With r2SCAN, we obtain for FeRhF (P2/m) (remark: elastically unstable) a crystallographic density Dx of 7.99 g cm⁻³.
Calculations on La3Rh3Bi4 (I-43d) with r2SCAN+rVV10 yield a crystallographic density Dx of 10.1 g cm⁻³.
With r2SCAN+rVV10, we obtain for Tl3Ce2YSe6 (C2/m) a crystallographic density Dx of 6.68 g cm⁻³.
Calculations on NbGaBaO₅ (C2/c, #15) with r2SCAN (remark: elastically unstable) yield a crystallographic density Dx of 5.45 g cm⁻³.
Calculations on reznitskyite (VMgCaO₄F) with r2SCAN (remark: elastically unstable) yield a crystallographic density Dx of 3.34 g cm⁻³.
Calculations on In₂AuPd₂ (P4/mbm, #127) with r2SCAN (remark: elastically unstable) yield a crystallographic density Dx of 11.7 g cm⁻³.
With r2SCAN+U, we obtain for NiCoAsO6 (P-31c) a crystallographic density Dx of 5.65 g cm⁻³.
Calculations on La2BiN (P4/nmm) with r2SCAN+rVV10 yield a crystallographic density Dx of 7.57 g cm⁻³.